First-principles data

additional magnesium atom in an amorphous Si-rich SiN:H matrix with 13 atomic percent hydrogen, E$_{F}$ − E$_{VBM}$ = E$_{g}$/2 by DD-PBE0 on r2SCAN geometries (remark: not checked against measurements; the glass is a bond-switching model; no lower charge was tried) → energetically favored charge state 0.00 e